crystal	space group	system	functional	remark	result
FeB-type HfSi	-	-	RPBE + Boltzmann transport	the same calculation in r2SCAN missed its lab check	phonon-limited resistivity at 373 K (along a) 27.4 μΩ cm; phonon-limited resistivity at 373 K (along b) 25.3 μΩ cm; phonon-limited resistivity at 373 K (along c) 27.1 μΩ cm; phonon-limited resistivity at 373 K (averaged over directions) 26.6 μΩ cm
δ-Ni2Al3	P-3m1	-	RPBE + Boltzmann transport	the same calculation in r2SCAN missed its lab check	phonon-limited resistivity at 373 K (along a) 6.79 μΩ cm; phonon-limited resistivity at 373 K (along c) 9.61 μΩ cm; phonon-limited resistivity at 373 K (averaged over directions) 7.53 μΩ cm
orthorhombic Cu3Ge	-	axes labelled so that a is shorter than b	RPBE + Boltzmann transport	the same calculation in r2SCAN missed its lab check	phonon-limited resistivity at 373 K (along a) 9.85 μΩ cm; phonon-limited resistivity at 373 K (along b) 12.0 μΩ cm; phonon-limited resistivity at 373 K (along c) 15.1 μΩ cm; phonon-limited resistivity at 373 K (averaged over directions) 11.9 μΩ cm
GaV2C MAX phase	-	-	r2SCAN + Boltzmann transport	this method missed its lab check	phonon-limited resistivity at 373 K (along a) 23.5 μΩ cm; phonon-limited resistivity at 373 K (along c) 56.8 μΩ cm; phonon-limited resistivity at 373 K (averaged over directions) 29.2 μΩ cm
cubic AlZrNi2	Fm-3m, no. 225	-	PBEsol + Boltzmann transport	the same calculation in r2SCAN missed its lab check; the lattice has imaginary phonons at 295 K in one or more functionals; the mean free path is too short for Boltzmann transport to be reliable	phonon-limited resistivity at 373 K 77.4 μΩ cm; phonon-limited resistivity at 673 K 125 μΩ cm
tetragonal YC2	-	-	RPBE + Boltzmann transport	the same calculation in r2SCAN missed its lab check	phonon-limited resistivity at 373 K (along a) 28.5 μΩ cm; phonon-limited resistivity at 373 K (along c) 15.3 μΩ cm; phonon-limited resistivity at 373 K (averaged over directions) 22.1 μΩ cm
L10 GaTi	-	-	r2SCAN + Boltzmann transport	this method missed its lab check	phonon-limited resistivity at 373 K (along a) 15.3 μΩ cm; phonon-limited resistivity at 373 K (along c) 34.2 μΩ cm; phonon-limited resistivity at 373 K (averaged over directions) 18.8 μΩ cm
hexagonal Ag5Sr	P6/mmm, no. 191	-	RPBE + Boltzmann transport	the same calculation in r2SCAN missed its lab check	phonon-limited resistivity at 373 K (along a) 14.8 μΩ cm; phonon-limited resistivity at 373 K (along c) 6.21 μΩ cm; phonon-limited resistivity at 373 K (averaged over directions) 10.1 μΩ cm